Simulation summary

formula & case & theory & remark & result \\
\hline
the reaction Ir(cyclo[CCH2CH2CHCHCH2CH2CH])(MeCp)* → Ir(MeCp)* + cyclo[CCH2CH2CHCHCH2CH2CH]* on Ir(211) & - & harmonic transition-state theory on optB88-vdW//rev-vdW-DF2 & the same calculation in rev-vdW-DF2 missed its lab check on barriers; an adsorbate's ring lies on the surface, and has nearly left its metal & log10 of the forward rate constant in s⁻¹ at 200 °C 12.3; log10 of the forward rate constant in s⁻¹ at 300 °C 12.3; log10 of the forward rate constant in s⁻¹ at 400 °C 12.4 \\
reaction H2O2* → 2 OH* on Rh(111) precovered with 1.9 (MeCp) per nm² & A = 1.57 nm² & harmonic transition-state theory on optB88-vdW//rev-vdW-DF2 & the same calculation in rev-vdW-DF2 missed its lab check on clean surfaces' barriers & log10 of the forward rate constant in s⁻¹ at 200 °C 13.0; log10 of the forward rate constant in s⁻¹ at 300 °C 13.0; log10 of the forward rate constant in s⁻¹ at 400 °C 13.1; log₁₀(k_−1/s⁻¹), reverse step, per site with θ = 1 for each reacting adsorbate, T = 300 °C -10.8 \\
dissociation of adsorbed CH3CO into adsorbed CH2CO and H on Pt(111) & - & harmonic transition-state theory on rev-vdW-DF2 & this method missed its lab check on barriers & log10 of the forward rate constant in s⁻¹ at 200 °C 4.1; log10 of the forward rate constant in s⁻¹ at 300 °C 5.7; log10 of the forward rate constant in s⁻¹ at 400 °C 6.8; log₁₀(k_−1/s⁻¹), reverse step, per site with θ = 1 for each reacting adsorbate, T = 300 °C 4.8 \\
NH2* + O* → NH* + OH* on Al/Cu-terminated η2-CuAl(001) (b < c < a setting) & - & harmonic transition-state theory on optB88-vdW//rev-vdW-DF2 & the same calculation in rev-vdW-DF2 missed its lab check on barriers & log10 of the forward rate constant in s⁻¹ at 200 °C, per site at unit coverages 1.5; log10 of the forward rate constant in s⁻¹ at 300 °C, per site at unit coverages 3.5; log10 of the forward rate constant in s⁻¹ at 400 °C, per site at unit coverages 4.9; log₁₀(k_−1/s⁻¹), reverse step, per site with θ = 1 for each reacting adsorbate, T = 300 °C 9.4 \\
reaction Ru(Me-amd)2(CO)2* + O* → Ru(CH3NC(CH3)NCH2)(Me-amd)(CO)2* + OH* on Ru(0001) precovered with 7.5 O per nm² & 1.59 nm² cell, Me-amd: N,N'-dimethylacetamidinate & harmonic transition-state theory on optB88-vdW//rev-vdW-DF2 & the same calculation in rev-vdW-DF2 missed its lab check on clean surfaces' barriers; may be too fast, as any rise to the separated fragments isn't counted & log10 of the forward rate constant in s⁻¹ at 200 °C, per site at unit coverages -4.3; log10 of the forward rate constant in s⁻¹ at 300 °C, per site at unit coverages -1.4; log10 of the forward rate constant in s⁻¹ at 400 °C, per site at unit coverages 0.7 \\
reaction Ni(dmap)2* + H* → Ni(dmap)* + Hdmap* on Ni/Si-terminated NiSi(010) (axes b < a < c) & Hdmap: 1-dimethylamino-2-propanol, dmap: 1-dimethylamino-2-propoxide & harmonic transition-state theory on r2SCAN+rVV10//rev-vdW-DF2 & the same calculation in rev-vdW-DF2 missed its lab check on barriers; the surface itself rearranges; the path's real top is probably higher; only an estimate, as no saddle converged & log10 of the forward rate constant in s⁻¹ at 200 °C, per site at unit coverages 3.3; log10 of the forward rate constant in s⁻¹ at 300 °C, per site at unit coverages 4.8; log10 of the forward rate constant in s⁻¹ at 400 °C, per site at unit coverages 5.8; log₁₀(k_−1/s⁻¹), reverse step, per site with θ = 1 for each reacting adsorbate, T = 300 °C -1.8 \\
reaction MoCp(CO)2(NO)* → MoCp(CO)2* + NO* on Mo(110) precovered with 6.8 O per nm² & A = 1.75 nm² & harmonic transition-state theory on r2SCAN+rVV10//rev-vdW-DF2 & the same calculation in rev-vdW-DF2 missed its lab check on clean surfaces' barriers; an adsorbed state may be short-lived; only an estimate, as no saddle converged; may be too fast, as any rise to the separated fragments isn't counted & log10 of the forward rate constant in s⁻¹ at 200 °C 3.5; log10 of the forward rate constant in s⁻¹ at 300 °C 5.2; log10 of the forward rate constant in s⁻¹ at 400 °C 6.4 \\
reaction Zr(C2H5)Cl3* + H* → ZrCl3* + C2H6* on Al-terminated D023-ZrAl3(110) & - & harmonic transition-state theory on r2SCAN+rVV10//rev-vdW-DF2 & the same calculation in rev-vdW-DF2 missed its lab check on barriers; the saddle is only one stage's, and another may be higher; DFT didn't follow the whole path & log10 of the forward rate constant in s⁻¹ at 200 °C, per site at unit coverages 4.5; log10 of the forward rate constant in s⁻¹ at 300 °C, per site at unit coverages 6.1; log10 of the forward rate constant in s⁻¹ at 400 °C, per site at unit coverages 7.2; log₁₀(k_−1/s⁻¹), reverse step, per site with θ = 1 for each reacting adsorbate, T = 300 °C 7.5 \\
reaction Al(CH3)3* → Al(CH3)2* + CH3* on Al/Ni-terminated NiAl(110) precovered with 2.4 dmap per nm² & 1.64 nm² cell, dmap: 1-dimethylamino-2-propoxide & harmonic transition-state theory on RPBE//rev-vdW-DF2 & the layer has a lower arrangement that the search missed; the saddle has no imaginary mode on a rigid slab; the reactant is unbound in this method, so this means little & log10 of the forward rate constant in s⁻¹ at 200 °C -1.1; log10 of the forward rate constant in s⁻¹ at 300 °C 0.8; log10 of the forward rate constant in s⁻¹ at 400 °C 2.1 \\
dissociation of adsorbed SiH3N(CH3)2 into adsorbed SiH2N(CH3)2 and H on Mo-covered, Si-terminated tetragonal MoSi2(112) (19.4 Mo nm⁻²) & A = 1.24 nm² & harmonic transition-state theory on optB88-vdW//rev-vdW-DF2 & the same calculation in rev-vdW-DF2 missed its lab check on clean surfaces' barriers; the surface itself rearranges; the layer rearranges into a lower form than its reference; an adsorbed state may be short-lived; it may split as it lands; the barrier may be far too high, as the top wasn't joined to the reactant; no saddle, as the path falls straight to the products; may be too fast, as any rise to the separated fragments isn't counted; further bonds break past the saddle & log10 of the forward rate constant in s⁻¹ at 200 °C 8.0; log10 of the forward rate constant in s⁻¹ at 300 °C 8.9; log10 of the forward rate constant in s⁻¹ at 400 °C 9.6 \\
CHN(CH)CH2CHN* → CHN(CH)CHCHN* + H* on Co/Si-terminated CoSi2(110) & - & harmonic transition-state theory on optB88-vdW//rev-vdW-DF2 & the same calculation in rev-vdW-DF2 missed its lab check on barriers & log10 of the forward rate constant in s⁻¹ at 200 °C 5.2; log10 of the forward rate constant in s⁻¹ at 300 °C 6.6; log10 of the forward rate constant in s⁻¹ at 400 °C 7.6; log₁₀(k_−1/s⁻¹), reverse step, per site with θ = 1 for each reacting adsorbate, T = 300 °C 5.5 \\